Simulation summary

## Nb2Si (I4/mcm), (103) surface
r2SCAN results
work function: 3.93 eV

## ZnAlAsS (R3m), (11-20)-oriented surface
the study of adsorption in HSE06 (starting from r²SCAN's structures) results
adsorption energy of S by HSE06: 0.01 eV

## TaFeSi2 (Immm)
r2SCAN results
density: 9.41 g/cm³
energy above competing phases: 25 meV/atom
cohesive energy: 5.92 eV/atom
states at Fermi level: 0.36 per eV per atom

## Pr24Mg7Ir (P4/mmm)
r2SCAN results
remark: 4f moments left out
net magnetic moment: 0.00 μB per atom

## La2Rh4P3 (P-62m)
r2SCAN results
formation energy: -1.17 eV per atom

## PrMnO4 (P21/c)
r²SCAN+rVV10 results
volume: 13.2 Å³ per atom

## SrCuBi (P6_3/mmc)
r2SCAN results
density: 7.20 g/cm³
cohesive energy: 3.30 eV/atom
states at Fermi level: 0.01 per eV per atom

## Mg7ReO6(O2)5 (P1)
r2SCAN results
density: 4.27 g/cm³
energy above competing phases: 326 meV/atom
cohesive energy: 4.47 eV/atom

## ZrOSe (P2_13)
HSE06 with spin-orbit coupling where it matters, over all directions results
mean electron effective mass: 0.98 electron masses

## Li4CdO3 (R-3m), neutral vacancy on the oxygen sublattice
r2SCAN results
change of the net moment by a vacancy: 0.00 μB

## Ba15CuHf16O48 (I4mm)
r²SCAN0 results
remark: the magnetic order is undecided
net magnetic moment: 0.01 μB per atom

## Y2TeSe (R3m)
r²SCAN+rVV10 results
elongation of the equilibrium shape: 1.03
flatness of the equilibrium shape: 1
share of the equilibrium shape on its main form of face: 53 %
mean surface energy of the equilibrium shape: 0.92 J/m²
formation energy of a 5 nm particle: -1.638 eV per atom
sphericity of the equilibrium shape: 0.92

## Tb2Ni2Al (Cmmm), (041)-oriented surface, spin-restricted
r2SCAN results
work function: 3.41 eV

## K4SnSe4 (Pnma), (011) surface
r²SCAN+rVV10 results
ionization potential: 4.19 eV

## Ag3AuGa (Pnma)
r2SCAN results
volume: 17.1 Å³ per atom

## PtZr7O16 (P1)
r2SCAN results
formation energy: -3.31 eV per atom